Computed values

According to transition-state theory on RPBE//r²SCAN+rVV10, the reaction O-Ti(OiPr)3* + H2O → O-Ti(OH)(OiPr)2* + iPrOH (co-reactant's ligand exchange; following O-H* + Ti(OiPr)4 → O-Ti(OiPr)3* + iPrOH; the grafted Ti is bonded to one O and one OH of the surface) on amorphous InGaZnO4 with 6.9×10¹⁴ OH/cm² (1.16 nm² simulation cell) (remark: r2SCAN+rVV10 missed its lab check on barriers; one patch of a glass that a learned potential made; the products lie above the transition state) has a log10 k_ads→TS (k in s⁻¹) at 400 °C of 7.7.
According to PBEsol, the step along [001] on the (110) surface of RuAl (Pm-3m) (unreconstructed, one layer high, from the vicinal (430) surface with terraces 14.7 Å wide, lowest-energy edge termination in PBEsol at midway chemical potentials, whose least coordinated atom is Al with 8 neighbours, with 0.5 more Al atoms per period than the crystal and its terraces would have, mean over the Ru atoms with 10 neighbours within 3.09 Å) has a displacement Δz from the ideal bulk site along the outward normal of the vicinal surface of -0.05 Å, a mean bond strain with respect to the bulk crystal of -0.9 % and a centroid of the occupied d-projected DOS with respect to EF of -1.88 eV.
According to unimolecular rate theory on r²SCAN-D4//PBE0-D3(BJ), gaseous cyclo[CH2CH2CH2CH2CH2CH2] (10 Pa in 100 Pa of N2) (remark: the same calculation in ωB97M-V missed its lab check on main-group rates; faster routes may be missing) has a log k upper limit (base 10, k in s⁻¹) for total one-step unimolecular decomposition at 100 °C of -36.3, a log k upper limit (base 10, k in s⁻¹) for total one-step unimolecular decomposition at 200 °C of -24.8, a log k upper limit (base 10, k in s⁻¹) for total one-step unimolecular decomposition at 300 °C of -17.3, a log k upper limit (base 10, k in s⁻¹) for total one-step unimolecular decomposition at 400 °C of -12.0 and a lower bound on the temperature at which the total one-step unimolecular decomposition rate reaches 0.01 s⁻¹ of 730 °C.
At the PBE0-D3(BJ)//ωB97X-D3(BJ) level, the gas-phase dissociative electron attachment e⁻ + MoHF5 → MoF5 + H⁻ (remark: not checked against measurements) shows a minimum energy thermochemically required for the reaction at 0 K of 0.49 eV.
At the scalar-relativistic r²SCAN level, the Ag + Hg system (two neutral atoms in free space) (lowest electronic state identified) shows an energy gap between the two lowest electronic configurations found at 0.4 Å of 0.55 eV, an energy gap between the two lowest electronic configurations found at 0.45 Å of 0.02 eV, an energy gap between the two lowest electronic configurations found at 0.5 Å of 0.81 eV, an energy gap between the two lowest electronic configurations found at 0.9 Å of 0.70 eV, an energy gap between the two lowest electronic configurations found at 1 Å of 0.49 eV and an energy gap between the two lowest electronic configurations found at 1.1 Å of 0.81 eV.
According to a mean-field microkinetic model on rev-vdW-DF2 (worse than guessing on published processes), the two-step Ru(C6H6)(1,3-CHD) → CH3CH2OH dosing sequence for thermal atomic layer deposition of Ru on the (0001) face of Ru (doses: 10 Pa for 2 s then 100 Pa for 10 s, with 5 s purges, chd: 1,3-cyclohexadiene) (remark: this model missed its lab check; the model has no sink for the precursor's carbon, so any that stays limits growth; no growth of Ru, with solid C favoured; that may be false, as this functional puts deposition too far uphill) has a net GPC (Ru, 100 °C) of 0.00 atoms/nm², a net GPC (Ru, 200 °C) of 0.00 atoms/nm², a net GPC (Ru, 300 °C) of 0.00 atoms/nm² and a net GPC (Ru, 400 °C) of 0.00 atoms/nm².
According to r²SCAN+rVV10//rev-vdW-DF2, Ti(CH3)Cp2 adsorbed on Si-terminated C54-TiSi2(111) (remark: the same calculation in rev-vdW-DF2 missed its lab check; some starts fell apart, so it may be short-lived) has an E_f [reference phases: Ti(s), CH4(g), H2(g)] of 10.91 eV.
At the PBEsol level, the coherent V/Co(110) film-substrate system with V strained to an fcc Co substrate (remark: the same calculation in r2SCAN+rVV10 missed its lab check on wetting) shows an incremental formation energy per atom of layer 1 vs. unstrained bulk metal (negative values indicate wetting) of -0.06 eV, a formation energy per atom of monolayer 2 relative to the unstrained bulk metal of 0.25 eV, a formation energy per atom of monolayer 3 relative to the unstrained bulk metal of 0.16 eV and an excess surface energy of the monolayer-covered substrate over the bare substrate, bulk-metal reference of -0.12 J/m2.
At the PBEsol level, antimony-doped GaN, rocksalt phase, doping level 8.33% of cation sites (fully relaxed Ga44Sb4N48 supercell, one special quasi-random structure) (remark: the same calculation in r2SCAN+rVV10 missed its lab check; a structure has almost no gap, so the k-mesh may be too coarse) shows a relative energy with respect to the wurtzite phase of 752.0 meV per formula unit.
According to r²SCAN ΔSCF on r²SCAN+rVV10 geometries, an F atom (bonded to Si of the surface) of reacted NF3 (split into N2 (with N from the slab, with no bond to the surface), 2 × F (on Si) and HF (with H from the slab, with no bond to the surface)) on amorphous Si3N4 with areal densities of 4.3 × 10¹⁴ NH2/cm² and 4.3 × 10¹⁴ NH/cm² (adsorbed at a surface density of 0.86 × 10¹⁴ per cm²) (remark: not checked against measurements; one small patch, and a learned potential made the glass; the surface is metastable, as it has a lower form; other products may be lower) has a F 1s BE shift (reference: F attached to N in NF3 vapor) of -4.78 eV, an initial-state part of BE(F 1s) − BE(1s of N-bonded F in NF3 gas) of -3.51 eV and a final-state component ΔE_final of the F 1s shift from F bonded to N in NF3 gas of -1.27 eV.
At the scalar-relativistic r²SCAN level, the Cu + Ba system (two neutral atoms in free space) (lowest-lying state found, measured from the free-atom dissociation limit) (remark: not checked against measurements) shows an interatomic potential at 1.3 Å of 40.19 eV, an interatomic potential at 1.4 Å of 25.72 eV, an interatomic potential at 1.5 Å of 16.28 eV, an interatomic potential at 1.6 Å of 10.10 eV, an interatomic potential at 1.8 Å of 3.419 eV and an interatomic potential at 2 Å of 0.544 eV.
According to RPBE ΔSCF on r²SCAN+rVV10 geometries, a Cl atom (bonded to 3 Mo of the surface; one of 2 alike) of reacted AlCl3 (split into AlCl (on Mo) and 2 × Cl (on Mo)) on bare Mo(110) (coverage 0.89 per nm²) (remark: not checked against measurements; other products may be lower) has a Cl 2p3/2 CLS vs. Al-bonded Cl in gas-phase AlCl3 (WF of the adsorbate-free surface added) of -2.44 eV.
At the LAK on r²SCAN geometries level, a Ga atom (bonded to 4 O; to 5 O without the defect; 2.42 Å from the defect) at an O vacancy holding one H (charge -1; as H on metal; the missing O was bonded to 1 In and 3 Ga; nearest metals Ga at 1.8 Å, Ga at 2.2 Å, In at 2.2 Å, Ga at 2.4 Å and Ga at 3.0 Å) in amorphous oxide with a metal composition of In:Ga:Zn = 1:3:2 (remark: such values missed their lab check; a learned potential made the glass; metals trap two of the electrons, and in HSE06 such forms are almost never as stable as charge +1; includes a lasting rearrangement of the glass; the sign means little, as η is near 1) shows a ⁷¹Ga quadrupole coupling C_Q (eQV_zz/h) of 14.2 MHz.
According to PBEsol, TiO2 in the rutile structure with Ti partially replaced by Mg and Ta (2 and 4, respectively, in 12 formula units) (lowest arrangement found, stress-free, space group Cmmm, the ideal rutile cell's axes a ≤ b, single domain at 0 K and fixed strain) (remark: the same calculation in r2SCAN+rVV10 missed its lab check; undoped rutile TiO2 comes out much too soft) has a large-signal εr (E ∥ b, ±1 MV/cm) of 134, a ΔPb from 0 to 1 MV/cm (E ∥ b) of 11.78 μC/cm² and a Wst (1 MV/cm, E ∥ b) of 5.01 J/cm³.
According to r²SCAN+rVV10, the reaction NH2* + aniline → NHPh* + NH3 (surface group's replacement) on amorphous Si2N2O with 1.7 NH2, 3.4 OH and 3.4 NH per nm² (computational cell spanning 1.18 nm^2) (remark: its edge-sharing tetrahedra may be unusually reactive; one patch of a glass that a learned potential made) has a length of the newly formed Si–N bond in the product of 1.71 Å.
According to ωB97M-V//ωB97X-D3(BJ), gaseous SiH2ClBr (name: bromochlorosilane) has a vertical IP of 11.01 eV and an adiabatic ionization energy (AIE) of 10.66 eV.